DFT results

an O vacancy near the interface of Al2O3 on Al0.25Ga0.75N(0001), 3.9 Å into the amorphous Al2O3 from interface 2, the N face, (000-1), of Al0.25Ga0.75N against Al2O3, at a site bonded to 4 Al by r²SCAN (remark: one site in one model; shallow levels aren't counted; a lower structure may be missing) → defect charge q stable over the whole Al0.25Ga0.75N bandgap 2 e